PBE+D3(BJ) predicts that GaAlLi2I8 (I-42m) (remark: doubtful: the cell and its end members may not have kept one structure) has an excess enthalpy over a mechanical mixture of P-4m2 LiGaI4 and P-4m2 LiAlI4 of -2.900 meV per atom.